Task: estimate the r2SCAN result for monoclinic Ga2SeTe2 (space group Cm).
Answer: calculated HOMO-LUMO gap 0.163 eV

Q: What does HISS give for the (100) tetragonal intermetallic PdGaAl surface (space group I4mm) (8.3 Å film)?
A: The calculated electronic band gap is 0.00 eV.

Task: estimate the HSE06 result for the (10-10) surface of trigonal Fr2BiF6 (francium bismuth fluoride) (space group P-3m1) (11.4 Å film) (remark: doubtful: it includes the strain energy of another functional's geometry).
Answer: γ_surf 0.12 J m-2

Q: What does HSE06+D3 give for an atomically thin sheet of rhombohedral Cu2SnBr6 (copper tin bromide) (space group R-3) (3 layers)?
A: The ionization potential (IP) is 6.76 eV.

Q: What does r2SCAN give for rhombohedral In2CrAlO6 (indium chromium aluminum oxide) (space group R3)?
A: The total magnetic moment per atom is 0.30 μB per atom.

Q: What does HSE06 give for orthorhombic Cu2Rb2STe (space group Amm2)?
A: The calculated largest energy gap near the Fermi level is 2.449 eV and the calculated HOMO-LUMO gap is 2.449 eV.

Task: estimate the r2SCAN result for tetragonal Cs5HBr4 (space group I4/mmm).
Answer: volume per atom 46.9 Å³ per atom

Task: estimate the MS-B86bl result for orthorhombic intermetallic ScPtAl (space group Pnma).
Answer: mean density of states in a window of roughly ±0.4 eV centred on EF 0.505 states/eV per atom

Task: estimate the LDA result for substitutional carbon on the oxygen site in pyrite-type lead(IV) oxide (1 in 16) (remark: doubtful: it includes the strain energy of another functional's geometry).
Answer: substitution energy E_sub 4.21 eV

Q: What does r2SCAN give for the (100) surface of orthorhombic MoCoNi2Si5 (molybdenum cobalt nickel silicide) (space group Imm2) (5.7 Å film)?
A: The vacuum work function is 4.73 eV.

Task: estimate the PBEsol+DMFT result for substitutional lanthanum on the titanium site in gamma titanium monoaluminide (1 in 16).
Answer: largest paramagnetic-state d-shell local moment at long times 0.335 μ_B and max. instantaneous d moment 1.671 μ_B

Task: estimate the PBEsol result for the (010) orthorhombic intermetallic BaPd2Al5 surface (space group Immm) (18.3 Å film).
Answer: γ_surf 1.27 J m-2

Task: estimate the PET-OMat-S (machine-learned potential) result for S substituting for Cl in Tl2TiFCl4 (space group P4/mmm) (1 in 16).
Answer: substitution energy E_sub 1.15 eV

Q: What does PET-MAD-S 1.6+D3(BJ) (machine-learned potential) give for FrCdP (space group P4/nmm)?
A: The bulk modulus B0 is 32 GPa.

Q: What does HISS give for the (101) tetragonal intermetallic FeCo3Ga2 surface (space group P4/mmm) (5.4 Å film)?
A: The total magnetic moment per atom is 1.28 μB per atom.

Task: estimate the HSE06 result for substitutional vanadium on the tellurium site in paratellurite (tellurium(IV) oxide) (1 in 8) (remark: doubtful).
Answer: calculated largest energy gap near the Fermi level 2.889 eV
When undoped TeO2 (P41212) is measured, the optical gap is 3.5 eV.